Simulation summary

| Compound | System | Theory | Result |
|---|---|---|---|
| substitutional Mo at a top-layer Si site of the Si/Ti-terminated Ti5Si3(0001) surface | - | rev-vdW-DF2 | perpendicular height of molybdenum measured from the outermost atoms of the clean surface -0.01 angstrom; displacement Δr of Mo from its nominal lattice site 0.06 angstrom; nearest Mo–Ti separation 2.43 angstrom; QTAIM charge of Mo -1.11 e; Δr_max (host atoms) 0.27 angstrom |
| Mo in place of one Si atom in the top plane of the Ni/Si-terminated NiSi(010) surface | axes b < a < c | rev-vdW-DF2 | perpendicular height of molybdenum measured from the outermost atoms of the clean surface 0.14 angstrom; displacement Δr of Mo from its nominal lattice site 0.42 angstrom; nearest Mo–Ni separation 2.42 angstrom; nearest Mo–Si separation 2.65 angstrom; QTAIM charge of Mo 0.52 e; Δr_max (host atoms) 0.29 angstrom |